Calculated properties

[rigid-ion Morse (force field)] ZnMg6O7 in R-3m, (11-20)-plane biaxial strain: +1%, cell clamped out of plane: E_strain = 2.357 meV/atom, direction-averaged in-plane stress σip (positive for tension) = 3.894 GPa